Simulation summary

According to DFT-PBE, KFeHf2O6 (space group Amm2, #38) (remark: doubtful) has a reciprocal of the direction-averaged inverse hole effective mass of 2.006 m_0.

At the DFT (LDA) level, Sc3InGaN5 (space group I4mm, #107) (remark: doubtful) shows a reciprocal of the direction-averaged inverse hole effective mass of 0.474 m_0.

At the PW91 level, Sn4S7Se (space group R3m, #160) (+3.6% biaxial strain in the (0001) plane, other dimensions held) (remark: doubtful) shows a reciprocal of the direction-averaged inverse hole effective mass of 0.870 m_0.

At the DFT-PBE level, Cd8SSeTe6 (space group Pmm2) shows a reciprocal of the direction-averaged inverse hole effective mass of 0.217 m_0.

According to WC, InGaAl4P6 (space group C222, #21) (-0.75% uniaxial strain along [010]) has a reciprocal of the direction-averaged inverse hole effective mass of 0.302 m_0.

At the DFT-PBE level, BaCaTi2O6 (space group P4/mmm, #123) (+2% uniaxial strain along [001], other dimensions held) (remark: doubtful) shows a reciprocal of the direction-averaged inverse hole effective mass of 1.240 m_0.

According to DFT (r2SCAN), Te6O11Br2 (space group Cmcm, #63) (+4.5% shear strain between [001] and [010]) has a reciprocal of the direction-averaged inverse hole effective mass of 1.188 m_0, an E(ε) − E(0) of 2.575 meV atom⁻¹ and a stress in shear of 1.069 GPa.

At the DFT (LDA) level, ScIn2GaO6 (space group R3, #146) (+2% uniaxial strain along [1-100]) (remark: doubtful) shows a reciprocal of the direction-averaged inverse hole effective mass of 1.950 m_0.